First-principles data

alpha-Sc by revPBE => density of states within about 0.4 eV of the Fermi level 1.699 states/eV per atom
monoclinic MoWS2Te2 in Pm by optB88-vdW => density of states within about 0.4 eV of the Fermi level 0.301 states/eV per atom
tetragonal Zr3CN2 in I4/mmm, neutral N vacancy, 30-atom cell by DFT (PBEsol) => density of states within about 0.4 eV of the Fermi level 0.263 states/eV per atom
A15 IrTi3 in Pm-3n by DFT (PBE) (remark: doubtful: the average over energy may be far from the value at the Fermi level itself, and can even change the other way) => density of states within about 0.4 eV of the Fermi level 1.329 states/eV per atom
monoclinic Sn3GeSe8 in C2/m by PBE+D3(BJ) => density of states within about 0.4 eV of the Fermi level 0.175 states/eV per atom
monoclinic V3TiO8 in P2/m by DFT (PBE) => density of states within about 0.4 eV of the Fermi level 0.449 states/eV per atom, spin polarisation near the Fermi level 86.07 %, largest spin moment on one atom 1.001 μB
cubic W3Ti in Fm-3m by DFT (PBE) => density of states within about 0.4 eV of the Fermi level 0.745 states/eV per atom
orthorhombic Al4CuTi in Cmmm by r2SCAN meta-GGA => density of states within about 0.4 eV of the Fermi level 0.410 states/eV per atom
isoferroplatinum (FePt3), Ru dopant on a Fe site, 25% Ru by PBE+rVV10L (remark: not the ground state; doubtful) => density of states within about 0.4 eV of the Fermi level 1.089 states/eV per atom, spin polarisation near the Fermi level -19.46 %, net spin moment of the cell 10.05 μB, largest spin moment on one atom 3.184 μB
trigonal Cu3BeO4 in P3m1 by DFT (PBEsol) => density of states within about 0.4 eV of the Fermi level 0.778 states/eV per atom, spin polarisation near the Fermi level -2.35 %
rhombohedral Zn17La2 in R-3m by r2SCAN meta-GGA => density of states within about 0.4 eV of the Fermi level 0.253 states/eV per atom
monoclinic Ir3Te5Se in Cm by DFT (PBE) => density of states within about 0.4 eV of the Fermi level 0.251 states/eV per atom, energy of mixing from IrTe2 and IrSe2 in the C2/m structure -2.518 meV/atom
trigonal Mn2CaPAs in P3m1 by DFT-LDA => density of states within about 0.4 eV of the Fermi level 0.757 states/eV per atom, spin polarisation near the Fermi level 0.24 %, largest spin moment on one atom 1.656 μB
trigonal Al2Mo3TiC2 in P3m1 by DFT (PBEsol) => density of states within about 0.4 eV of the Fermi level 0.449 states/eV per atom
NbSi2 in P3112 by rSCAN => density of states within about 0.4 eV of the Fermi level 0.302 states/eV per atom
SnSi4C3Ge2 in P3m1 by DFT (PBE) => density of states within about 0.4 eV of the Fermi level 0.162 states/eV per atom
cubic Ga3Al5Au4 in P-43m by r2SCAN meta-GGA => density of states within about 0.4 eV of the Fermi level 0.279 states/eV per atom, energy of mixing from AuAl2 and AuGa2 in the Fm-3m structure 1.837 meV/atom
HfIr3 in Pm-3m, Y substituting for Hf, 1 in 8 by r2SCAN meta-GGA => density of states within about 0.4 eV of the Fermi level 0.688 states/eV per atom
trigonal Si3GeSn2 in P3m1, neutral Sn vacancy (site 2 of 2), 24-atom cell by DFT-LDA => density of states within about 0.4 eV of the Fermi level 0.284 states/eV per atom
tetragonal AlHf in P4/mmm, neutral H interstitial defect, 32-atom cell by AM05 => density of states within about 0.4 eV of the Fermi level 0.678 states/eV per atom
monoclinic PtSnTe4 in P2/m, neutral Sn-on-Pt antisite, 24-atom cell by optB88-vdW => density of states within about 0.4 eV of the Fermi level 0.466 states/eV per atom
monoclinic SnGe2Si2 in Cm by r2SCAN meta-GGA => density of states within about 0.4 eV of the Fermi level 0.073 states/eV per atom
cubic Pd in Fm-3m by DFT (PBE) (remark: doubtful) => density of states within about 0.4 eV of the Fermi level 1.641 states/eV per atom
monoclinic Ti3CN2 in C2/m, Hf dopant on a Ti site (site 1 of 2), 1 in 15 by r2SCAN meta-GGA => density of states within about 0.4 eV of the Fermi level 0.331 states/eV per atom